First-principles data

Crystal & Symmetry & Functional & Remark & Hole effective mass (harmonic mean over directions) [m_e] \\
\hline
Zr₃S₂Se₄ & C2/m, No. 12 & PBE+D3(BJ) & doubtful: the gap is so narrow that the bands may be inverted & 0.407 \\